Computed values

compound	symmetry	system	theory	remark	result
isolated neutral He–Sc diatomic system	-	pair energy minus the sum of the isolated-atom energies, lowest state found	scalar-relativistic r²SCAN	not checked against measurements	interaction energy (0.05 Å apart) 8561.0 eV; interaction energy (0.07 Å apart) 5457.0 eV; interaction energy (0.1 Å apart) 3251.2 eV; interaction energy (0.125 Å apart) 2301.9 eV; interaction energy (0.15 Å apart) 1717.3 eV; interaction energy (0.2 Å apart) 1057.0 eV
cubic Rh (rhodium)	Fm3̄m	one bromine atom captured by a single vacancy, exposed to HBr and H₂ at 1 bar each, equilibrium vacancy population, compound formation suppressed	r²SCAN+rVV10 on rescaled r²SCAN geometries	not checked against measurements	log10 of the solubility in Br atoms per host atom (100 °C) -48.9; log10 of the solubility in Br atoms per host atom (400 °C) -28.9; log10 of the solubility in Br atoms per host atom (800 °C) -19.5